ordered Mg$_{0.4}$Cd$_{0.2}$Zn$_{0.4}$Se [R3m, rhombohedral] by MN12-L => m$_e$* 0.15 m_e
K2VBr3F [Immm] by HSE06 (remark: not the ground state) => theoretical VBM–CBM gap 3.0 eV
Al4PAs3 [C2/m] by PET-OMat-S (machine-learned potential) => polycrystalline shear modulus in the Voigt-Reuss-Hill approximation 46.32 GPa, E$_{VRH}$ 117.7 GPa, frequency of the highest optical mode at Γ in the computed cell 282.2 cm-1, Poisson's ratio ν$_H$ in the Hill approximation 0.270, longitudinal wave velocity of the polycrystalline aggregate 5.924 km/s, transverse wave speed c$_T$ in a polycrystalline solid 3.324 km/s
Pb$_5$C$_4$Ge [I$\bar{4}$m2, tetragonal] by MS-B86bl => theoretical VBM–CBM gap 0.0 eV